- Al3GdPd [Cmmm, #65]: PBE+U E_f -0.51 eV per atom
- TiMn4Al8 [I4/mmm]: r²SCAN (remark: doubtful: it includes the strain energy of another functional's geometry) E_f -0.19 eV per atom
- Ag8KY [C2/m, #12]: PBE E_f -0.01 eV per atom
- TmAg2In [Fm-3m]: PBEsol E_f -0.34 eV per atom
- Co3MoPd2Si3 [Amm2, #38]: optB88-vdW (remark: doubtful: it includes the strain energy of another functional's geometry) E_f -0.38 eV per atom
- S2SeTeTi2 [P3m1, #156]: LDA (remark: doubtful: it includes the strain energy of another functional's geometry) E_f -1.20 eV per atom
- Hf2O8SnZr [Pmm2, #25]: PBEsol E_f -3.04 eV per atom
- Ca2Hg3Ge [R-3m]: SevenNet-0 (machine-learned potential) E_f -0.36 eV per atom